Simulation summary

With RPBE, we obtain for Ta located at the Σ5 (001) twist grain boundary of fcc Cu (one solute atom per 0.64 nm²) (remark: the same calculation in r2SCAN missed its lab check) a segregation energy at the most stable site, relative to a substitutional site in bulk Cu (negative = favorable segregation) of -0.35 eV.